Calculations on gaseous Co(CH3NC(CH2)NCH3)(Me-amd) (Me-amd: N,N'-dimethylacetamidinate) with PW6B95-D3(BJ)//ωB97X-D3(BJ) (remark: the singlet is spin-contaminated, so the true gap may be twice this; a ground state's spin is unsure) yield an energy of the singlet relative to the quintet of 11.4 kJ/mol.